Calculated properties

Formula & Space group & System & Functional & Result \\
\hline
La$_4$GeZrO$_{10}$ & Amm2 & - & MACE-MPA-0 (machine-learned potential) & lowest zone-centre optic mode frequency (negative when imaginary) -206.7 1/cm \\
TaSi$_3$C$_4$ & Amm2 & - & MACE-MPA-0 (machine-learned potential) & lowest zone-centre optic mode frequency (negative when imaginary) 134.9 1/cm \\
Sc4PtNi2Ge & R-3m & - & DFT-PBEsol & lowest zone-centre optic mode frequency (negative when imaginary) 42.83 1/cm \\
Cd$_6$LaSc & P4/mmm & - & PET-OMAD-S (machine-learned potential) & lowest zone-centre optic mode frequency (negative when imaginary) 16.75 1/cm \\
CdTiN$_2$ & P3m1 & - & PET-OMat-S (machine-learned potential) & lowest zone-centre optic mode frequency (negative when imaginary) -142.4 1/cm \\
Cs$_3$Au$_2$I & P4/mmm & - & DFT-PBEsol & lowest zone-centre optic mode frequency (negative when imaginary) 28.38 1/cm; ε$_∞$ (isotropic average) 4.812; directionally averaged long-wavelength refractive index 2.194; birefringence Δn (n$_e$ − n$_o$) 0.000 \\
C$_4$F$_{12}$O$_5$Sb$_2$ & C2/c & under an applied pressure of 4 GPa & r²SCAN+D3(BJ) & lowest zone-centre optic mode frequency (negative when imaginary) 41.46 1/cm \\
Na$_2$BaSiSe$_4$ & I-42m & - & DFT-PBEsol & lowest zone-centre optic mode frequency (negative when imaginary) 58.23 1/cm; ε$_∞$ (isotropic average) 5.120; directionally averaged long-wavelength refractive index 2.263; birefringence Δn (n$_e$ − n$_o$) 0.064 \\